DFT results

AlV4W (F-43m) was studied in HSE06, where its calculated VBM–CBM gap equals 0.00 eV.

Within HSE06, YGe3 (Cmcm) is found to have a volume per atom of 20.5 Å^3/atom.

CoAgPtNiAl4 (Pmm2) (2 + 2 superlattice) was studied in rVV10, where its ΔE_f equals -0.53 eV per atom.

Within GAM, InPd2CoSb (P-6m2) is found to have a calculated VBM–CBM gap of 0.00 eV.

Mg2Ca2EuSrP2As2 (Cm) (1 + 1 superlattice) was studied in PBEsol, where its density of states within about 0.4 eV of the Fermi energy equals 0.868 states/eV per atom, its near-E_F spin polarization equals 96.58 % and its highest spin moment of any atom equals 6.583 μB.

Within MACE-MPA-0 (machine-learned potential), 2H delafossite AlAuO2 is found to have a volume per atom of 11.4 Å^3/atom.

Within r2SCAN, SrAsH (R3m) is found to have an elastic tensor component C33 of 58.04 GPa, an elastic tensor component C44 of 29.80 GPa, a Poisson's ratio from the Hill-averaged bulk and shear moduli of 0.240, a longitudinal sound speed in the polycrystalline material of 4.088 km s⁻¹, an aggregate shear-wave velocity V_S of 2.392 km s⁻¹ and a Debye temperature derived from elastic moduli of 280.1 K.

GaVO4 (I-4) was studied in PBEsol, where its elastic tensor component C44 equals 3.06 GPa, its median photon energy of the optical transitions equals 6.006 eV and its Poisson's ratio from the Hill-averaged bulk and shear moduli equals 0.150.